DFT results

GeSe(001) covered by SrBi2O4(100) / r²SCAN+rVV10 / work of separation: 0.20 J/m² / minimum atom–atom distance between film and substrate: 3.40 Å / interfacial dipole energy: -0.27 eV
I4/mcm TiSb2(110) on Pbcn FeAl3Si2(100) / r²SCAN+rVV10 / work of separation: 2.35 J/m² / minimum atom–atom distance between film and substrate: 2.66 Å / V_CPD: 0.17 eV
Pnma Cs2S(101) on P21/c HfO2(10-1) / r²SCAN+rVV10 / work of separation: 0.99 J/m² / minimum atom–atom distance between film and substrate: 2.60 Å / interfacial dipole energy: -3.78 eV
Ir(111) on PbF2(110) (fluorite structure) / r²SCAN+rVV10 (remark: this method failed a lab check: a work of adhesion's change between two substrates) / work of separation: 0.67 J/m² / adhesion energy W_ad (capped at twice the metal's surface energy): 0.67 J/m² / Young's contact angle: 140 °
Ag(001) in contact with Si-terminated W5Si3-type W5Si3(110) / r²SCAN+rVV10 / work of separation: 2.02 J/m² / adhesion energy W_ad (capped at twice the metal's surface energy): 2.02 J/m² / Young's contact angle: 56 ° / separation between the metal and substrate slabs: 1.89 Å
Cmcm Fe3Al2Si4(010) on R-3m Sb2Te3(0001) / r²SCAN+rVV10 (remark: this method failed a lab check: work of separation) / work of separation: 1.51 J/m²
ZnO(11-20) covered by CaTiO3(010) / r²SCAN+rVV10 / work of separation: 2.29 J/m² / minimum atom–atom distance between film and substrate: 1.94 Å / interfacial dipole energy: 0.09 eV
LiTa3O8(010) covered by Cr2O3(10-11) / r²SCAN+rVV10 / work of separation: 2.32 J/m² / minimum atom–atom distance between film and substrate: 1.95 Å / interfacial dipole energy: -1.00 eV